formula & space group & system & theory & remark & result \\
\hline
gaseous Ru(OOH)F4 & - & - & ωB97M-V//ωB97X-D3(BJ) & - & 2S + 1 of the lowest-energy spin state 4 \\
O-doped 4H-SiC (P6₃mc, 1.56% of C sites substituted, 7.6×10²⁰ cm⁻³) & - & ordered neutral k-site dopants, 4 Si neighbors, undoped-host lattice (r2SCAN), site sym. m, w/o SOC & TASK on r2SCAN geometries & not checked against measurements; another form is close in energy, and other methods may prefer it; other states lie between the host-like edges & computed doping-induced band gap change between the host-like band edges 0.075 eV \\
rutile TiO2 & No. 136 & missing Ti atom (V_Ti), net magnetization 1 μB (q = -3), 0 μB (q = -4) & DD-r2SCAN & one charge is never the lowest (negative U); depends on the cell's size & generalized coordinate change ΔQ, charge states -3/-4 2.90 amu^½ Å; max. atomic displacement, -3/-4 0.24 Å \\
α-Al2O3 & R-3c & F on O's site next to Zn on Al's site, charge -1, spin 1/2, about C1 symmetry, nucleus: Al with 5 O at 1.83 to 2.00 Å, 3.27 Å from the atom with the most spin & hybrid DFT (HSE06) & this charge is never the stable one & ∫(ρ↑ − ρ↓) dV over the atom's Voronoi cell 0.180 electrons; s-orbital spin population in the atom's PAW sphere 0.042 electrons; integrated p spin density inside the atomic PAW sphere 0.038 electrons; N_d↑ − N_d↓ in the atom's PAW sphere 0.012 electrons \\
gaseous SiF2(NHtBu) & - & name: (tert-butylamido)difluorosilicon & binary-encounter-Bethe (BEB) theory on G0W0 levels//ωB97X-D3(BJ) & not checked against measurements & Maxwellian electron-impact ionization rate coefficient at T_e = 2 eV 3.2e-16 m³/s; Maxwellian electron-impact ionization rate coefficient at T_e = 3 eV 2.7e-15 m³/s; Maxwellian electron-impact ionization rate coefficient at T_e = 5 eV 1.9e-14 m³/s; Maxwellian electron-impact ionization rate coefficient at T_e = 10 eV 1.1e-13 m³/s \\
hydroxyl-terminated β-Ga2O3(010), 5.8 terminal OH and 5.8 bridging OH per nm² & - & reaction O-H* + Ta(NMe2)5 → O-Ta(NMe2)4* + HNMe2 (first ligand exchange), surface cell area 1.37 nm² & ωB97M-V//r2SCAN+rVV10 & not checked against measurements & adsorption energy before reaction, E(adsorbed) − E(separated) -1.19 eV; reaction energy from separated reactants to separated products, best site found -1.62 eV \\
the product complex of the gas-phase ligand exchange Ni(acac)2 + AlH(CH3)2 → NiH(acac) + Al(acac)(CH3)2 & - & triplet; acac: acetylacetonate & ωB97X-D3(BJ) & - & r(Ni–O) of the scissile bond 2.04 Å; MBO of the Ni–O bond that breaks in the reaction 0.55; r(Al–H) of the scissile bond 3.57 Å; MBO of the Al–H bond that breaks in the reaction 0.00; r(Ni–H) for the bond made in the reaction 1.56 Å; Ni-H MBO (bond formed on reaction) 0.90 \\
cubic Mg3CdTe4 & No. 215 & Cd-site Y (Y_Cd), atomically ordered alloy, each species in equilibrium with its pure elemental phase & rev-vdW-DF2 with HSE06 band edges & not checked against measurements & formation energy with the Fermi level at midgap -1.40 eV; preferred defect charge q with the electron chemical potential at mid-gap 1 e \\
Al3Sc & Pm-3m & randomly placed Zr atoms on Sc sites, 5.8 per 100 lattice sites, or 23% of the Sc sites, atoms at rest, averaged over directions & r2SCAN + Kubo-Greenwood on PBEsol geometries & the extrapolation to zero broadening is over 20% unsure & residual resistivity ρ_0 6.3 μΩ·cm; specific residual resistivity of the defects ρ_0/c 1.1 μΩ cm per % of sites \\
amorphous indium gallium zinc oxide with an atomic ratio of In:Ga:Zn = 3:2:1 & - & O atom (bonded to 3 In and 1 Ga at 1.86 to 2.38 Å), defect-free, melt-quenched sample 5 & HSE06 on r2SCAN geometries & such values missed their lab check; a learned potential made the glass & ¹⁷O QCC (C_Q) 3.74 MHz \\
one Cl atom replacing one O atom in amorphous In-Ga oxide (In:Ga atomic ratio 1:2) & - & O site originally coordinated by Ga (1.83 Å) and two In (2.06 and 2.15 Å) & hybrid DFT (HSE06) & a learned potential made the glass; not checked against measurements; one site in one model & Fermi level, counted upwards from the conduction band minimum, at which the ion takes two electrons and parts into a neutral O vacancy and a distant ion (charge +1) 0.29 eV \\
wurtzite InN & P63mc & Si on In's site, charge +1 & DFT (r2SCAN) & - & Si displacement from the ideal lattice site 0.02 Å \\